{"formula": "nickel platinum telluride (NiPt2Te2)", "sg": "No. 166", "xc": "DFT-r2SCAN", "formation energy from the elements [eV atom⁻¹]": -0.22}
{"formula": "Mg3PtSi4P8", "sg": "No. 81", "xc": "DFT-r2SCAN", "cell volume per atom [Å³/atom]": 20.1}
{"formula": "ordered Na0.5Li0.5MgZnAlTe4", "sg": "No. 81", "xc": "derived from HSE06, and from the study of doping limits (r2SCAN, against HSE06's band edges)", "width of the Fermi-level window between the doping limits [eV]": 0.79}
{"formula": "gold hafnium oxide (AuHf7O16)", "sg": "No. 1", "xc": "DFT-r2SCAN", "cell volume per atom [Å³/atom]": 11.2}
{"formula": "Ta-Ga-Sn compound Ta5Ga2Sn", "sg": "No. 69", "case": "(001)-oriented surface", "xc": "DFT-r2SCAN", "workfunction [eV]": 4.00}
{"formula": "inverse spinel magnesium orthotitanate", "sg": "No. 74", "xc": "DFT-PBEsol", "shear modulus G [GPa]": 73, "elastic modulus [GPa]": 188}
{"formula": "Ni2AsTe2", "sg": "No. 194", "xc": "DFT-r2SCAN", "shear modulus G [GPa]": 10, "elastic modulus [GPa]": 27}
{"formula": "neodymium aluminum nitride (Nd2AlN3)", "sg": "No. 15", "xc": "DFT-r2SCAN", "formation energy from the elements [eV atom⁻¹]": -1.56}
{"formula": "rhodium palladium zinc telluride (Rh6Pd2Zn6Te)", "sg": "No. 115", "case": "(001)-oriented surface", "xc": "DFT-r2SCAN", "remark": "on (001), next to Pd and Rh", "E_ads(dissociated H2, adjacent fragments, r2SCAN) [eV]": -1.04}
{"formula": "silver zinc iridium oxide (AgZn2IrO4)", "sg": "No. 164", "xc": "DFT-r2SCAN", "bulk modulus [GPa]": 163}
{"formula": "La24OTe45I", "sg": "No. 8", "xc": "DFT-r2SCAN", "magnetization M [Bohr magnetons per atom]": 0.00}
{"formula": "tin(IV) sulfate", "sg": "No. 147", "xc": "DFT-HSE06", "calculated E_g^dir [eV]": 5.65, "density ρ [g/cm^3]": 3.15}
{"formula": "thallium dysprosium selenide (TlDySe2)", "sg": "No. 166", "case": "(0001)-oriented surface", "xc": "r2SCAN+rVV10", "remark": "4f levels left out", "semilocal ionization energy [eV]": 3.69, "electron affinity at the semilocal level [eV]": 2.44}
{"formula": "Zr2N2Po", "sg": "No. 11", "xc": "DFT-HSE06", "calculated E_g^dir [eV]": 1.18, "calculated E_gap with SO coupling [eV]": 0.48}
{"formula": "strontium gallium oxide (SrGa4O7)", "sg": "No. 15", "xc": "DFT-HSE06", "calculated band gap [eV]": 4.35}
{"formula": "aluminum oxide (Al19O24)", "sg": "No. 148", "xc": "r2SCAN+rVV10", "formation energy from the elements [eV atom⁻¹]": -3.00}